Simulation summary

We ran DFT (r2SCAN) on Ce6PS2Se3 (C2/m) and found that its magnetic moment per atom is 0.00 μ_B/atom.
When AgMoO5Pd (C2/c) is calculated with DFT (r2SCAN), the magnetic moment per atom is 0.12 μ_B/atom.
We ran DFT (r2SCAN) on Al20CeCr2 (Fd-3m) and found that its magnetic moment per atom is 0.13 μ_B/atom.
We ran r2SCAN+U+rVV10 on AtCl2Ti (Amm2) and found that its magnetic moment per atom is 0.00 μ_B/atom.
When CFe2NiSc (P4/mmm) is calculated with DFT (r2SCAN), the magnetic moment per atom is 0.00 μ_B/atom.
We ran r2SCAN+rVV10 on Br8CsPa2 (P-1) and found that its magnetic moment per atom is 0.27 μ_B/atom.
When CoPd9V2 (P4/mmm) is calculated with DFT (r2SCAN), the magnetic moment per atom is 0.00 μ_B/atom.
We ran DFT (r2SCAN) on CoLaNi (P-6m2) and found that its magnetic moment per atom is 0.00 μ_B/atom.
When ScNi5 (F-43m) is calculated with DFT (r2SCAN), the magnetic moment per atom is 0.38 μ_B/atom.
When F6FePu (P-1) is calculated with r2SCAN+U, the magnetic moment per atom is 0.00 μ_B/atom.
We ran DFT (r2SCAN) on FeNiIr2 (P4/mmm) and found that its magnetic moment per atom is 0.00 μ_B/atom.
We ran DFT (r2SCAN) on Co16Hf6Si7 (Fm-3m) and found that its magnetic moment per atom is 0.00 μ_B/atom.
When AmI4 (P-1) is calculated with r2SCAN+rVV10, the magnetic moment per atom is 1.20 μ_B/atom.
When CoCsF4 (I4/mcm) is calculated with r2SCAN+U, the magnetic moment per atom is 0.00 μ_B/atom.
When AgNpO2(SeO3) (P21/c) is calculated with r2SCAN+U, the magnetic moment per atom is 0.00 μ_B/atom.
We ran DFT (r2SCAN) on Cu2FePd2 (C2/m) and found that its magnetic moment per atom is 0.72 μ_B/atom.
When CaNpO8P2 (C2) is calculated with r2SCAN+U, the magnetic moment per atom is 0.25 μ_B/atom.
We ran r2SCAN+U on Ba3CoMn2O9 (C2/m) and found that its magnetic moment per atom is 0.00 μ_B/atom.
We ran DFT (r2SCAN) on Li3MnS6V2 (C2/m) and found that its magnetic moment per atom is 0.67 μ_B/atom.
When Cu2La5Zn (I4/mcm) is calculated with DFT (r2SCAN), the magnetic moment per atom is 0.09 μ_B/atom.
We ran r2SCAN+rVV10 on Ba(O2)5 (P4/mcc) and found that its magnetic moment per atom is 0.00 μ_B/atom.
When Ba2AmS6 (P42/nmc) is calculated with r2SCAN+rVV10, the magnetic moment per atom is 0.56 μ_B/atom.
When Au3FePd2 (P-1) is calculated with DFT (r2SCAN), the magnetic moment per atom is 0.00 μ_B/atom.
When CaHfZn (P4/nmm) is calculated with DFT (r2SCAN), the magnetic moment per atom is 0.00 μ_B/atom.
We ran DFT (r2SCAN) on Ag2MnPd9 (P4/mmm) and found that its magnetic moment per atom is 0.52 μ_B/atom.
We ran DFT (r2SCAN) on RhTiV (Cmmm) and found that its magnetic moment per atom is 0.00 μ_B/atom.
We ran r2SCAN+U on Ba2FeNbO6 (Fm-3m) and found that its magnetic moment per atom is 0.00 μ_B/atom.
We ran DFT (r2SCAN) on Co2Ga3Hf3Ir (P-62m) and found that its magnetic moment per atom is 0.03 μ_B/atom.
When HgO8ScTc2 (P-3m1) is calculated with r2SCAN+rVV10, the magnetic moment per atom is 0.06 μ_B/atom.
We ran r2SCAN+U on F6FeRh (P-31c) and found that its magnetic moment per atom is 0.62 μ_B/atom.
When O12V2Y5 (C2/m) is calculated with r2SCAN+U, the magnetic moment per atom is 0.00 μ_B/atom.
When Ti2Ta4V (P-1) is calculated with DFT (r2SCAN), the magnetic moment per atom is 0.00 μ_B/atom.